At the r2SCAN level, MnRuGa6 (Cmmm) shows a maximum local magnetic moment of 1.69 μ_B, a volume magnetization μ0M of 0.00 T and a lowest energy among non-FM spin configurations, referenced to FM of -31 meV per magnetic atom.
At the r2SCAN level, Zr7CN8 (P-1) shows a total magnetic moment per atom of 0.0 μB per atom.
According to r2SCAN, Ga4 Ge2 La1 Rh1 (P4/mmm, tetragonal) has a total magnetic moment per atom of 0.0 μB per atom.
According to r2SCAN+U, LiCoVO4 (C2/c) has a cell volume per atom of 10 A^3/atom.
According to r2SCAN, Mg1 O6 Os2(10-10) (P321, trigonal) has an E_surf of 1.5 J/m².
At the r2SCAN+rVV10 level, Br2 Cd1 (Pnnm, orthorhombic) shows a B0 of 35 GPa.
At the r2SCAN level, Al(N3)3 (Pm-3m) shows a formation energy per atom of 0.3 eV atom⁻¹.
At the PBEsol+DMFT at 600 K with a fixed double counting level, Fe8 Nb3 Zn1 (R3m, rhombohedral) shows a magnetic-ion PDOS normalized to the total DOS at the poorer DMFT gap edge (0 when the gap is absent or determined by a wide band) of 0.00 %.
According to r2SCAN, Lu2BeO4 (C2/m) has a theoretical band-gap energy of 3.0 eV.
At the r2SCAN+rVV10 level, Cr2SiBi (C2/m) shows a cell volume per atom of 18 A^3/atom.
According to r2SCAN, Cr2 Ge1 Zn1 (C2/m, monoclinic) has a maximum local magnetic moment of 3.59 μ_B, a volume magnetization μ0M of 0.00 T and a magnitude of the spin polarization at the Fermi level of 0.00 %.
At the r2SCAN+rVV10 level, Au2HfS3 (P-3m1) shows a total magnetic moment per atom of 0.0 μB per atom.
At the r2SCAN level, Cs2 Ge4 Mg1(110) (F-43m, cubic) shows an E_surf of 0.4 J/m².
According to r2SCAN, Co2 Li1 Mg1 Mn4 S8 (P-42m, tetragonal) has a maximum local magnetic moment of 4.06 μ_B, a volume magnetization μ0M of 0.47 T, a magnitude of the spin polarization at the Fermi level of 100 % and a lowest energy among non-FM spin configurations, referenced to FM of -164 meV per magnetic atom.
According to r2SCAN, Al1 Ge1 (P-3m1, trigonal) has a total magnetic moment per atom of 0.0 μB per atom.
According to r2SCAN, As2 Ca1 Ru2 (I4/mmm, tetragonal) has a modulus of rigidity of 59 GPa and an E of 148 GPa.